[DFT-r2SCAN] BaCa2Al in Cmcm, on the lattice of BaCa2Sn: DOS within ~0.2 eV of E_F = 1.026 states/eV per atom, Hill-averaged shear modulus G_H = 10.00 GPa, Young's modulus E in the Hill approximation = 25.68 GPa, Poisson's ratio from the Hill-averaged bulk and shear moduli = 0.285, longitudinal acoustic velocity (polycrystalline average) = 3.620 km s⁻¹, polycrystalline transverse sound velocity = 1.985 km s⁻¹
[DFT-HSE06] TiZn2Al5 in C2/m, +2% biaxial strain in the (010) plane, other dimensions held: calculated band gap = 0.0 eV
[DFT (LDA)] delafossite copper aluminum oxide in R-3m, +2% uniaxial strain along [0001]: E_strain = 6.688 meV atom⁻¹, σ_uniaxial (tensile > 0) = 11.20 GPa
[DFT-HSE06] RbScTe2 in R-3m (remark: without LO-TO splitting): ω_max(Γ) = 243 cm-1
[BEEF-vdW] CdZn3SnO6 in R3m, +4.5% shear strain between [1-100] and [0001]: E_strain = 2.730 meV atom⁻¹, shear stress component = 1.478 GPa
[DFT-HSE06] AgAl3Bi2Se2 in P-4m2, at 3 GPa: dilatation ΔV/V = -5.322 %
[MS2] LaInS2 in R-3m: calculated band gap = 1.8 eV
[DFT-r2SCAN] YIn2Ga2N5 in Immm, on the lattice of ScIn2Ga2N5: calculated minimum direct band gap = 1.492 eV
[DFT-HSE06] ErAgS2 in I4_1md: maximum atom-resolved spin moment = 2.955 μB
[TM] Nb6W in R-3: DOS within ~0.2 eV of E_F = 1.224 states/eV per atom
[HSEsol+SOC] Ir8Ni in I4/mmm, -1.5% uniaxial strain along [100]: calculated band gap = 0.0 eV
[DFT-r2SCAN] Na3CrH6 in C2/m, -1% biaxial strain in the (001) plane: average electron effective mass = 0.83 m_0
[DFT-PBEsol] PdCo2B in Cmcm: total magnetic moment per atom = 0.6 μB/atom
[r2SCAN+rVV10] Sn3HfS3Se5 in P3m1: unit-cell parameter a = 3.752 Å, unit cell dimension c = 24.51 Å, calculated density = 5.700 g/cm3, mean nearest-neighbour distance = 2.638 Å, shortest S–X distance (X in the first shell) = 2.553 Å, longest S–X distance (X = first-shell neighbor) = 2.602 Å
[DFT-PBEsol] ordered In0.5Ga0.25Al0.25N in P3m1: atomic volume = 13 Å^3/atom
[DFT-HSE06] ordered Mg0.25Hg0.5Zn0.25Te in R3m: E_form = -0.5 eV atom⁻¹
[DFT-PBEsol] BaAg2SiSe2Te2 in Fmm2, +1% uniaxial strain along [001]: calculated minimum direct band gap = 0.398 eV
[DFT-PBEsol] SrBF5 in Pmn2_1: E_form = -3.4 eV atom⁻¹
[BEEF-vdW] CrNi5Cu2 in I4/mmm (remark: doubtful): E_form = 0.0 eV atom⁻¹
[rVV10] PuAl3 in Pm-3m, +3% biaxial strain in the (001) plane: DOS within ~0.4 eV of E_F = 1.157 states/eV per atom, E_strain = 16.75 meV atom⁻¹, mean biaxial stress (tension positive) = 4.226 GPa
[DFT-r2SCAN] Pb3GeSi10 in R3m: DOS within ~0.4 eV of E_F = 0.116 states/eV per atom
[DFT-PBEsol] Ni3Au4 in I4/mmm, spins alternating (100) planes: total magnetic moment per atom = 0.0 μB/atom
[TM] CsCdBiBr6 in P312: E_form = -1.2 eV atom⁻¹
[DFT-r2SCAN] tantalum arsenide in I4_1md, +3.6% shear strain between [110] and [001]: E_strain = 6.226 meV atom⁻¹, shear stress component = 3.288 GPa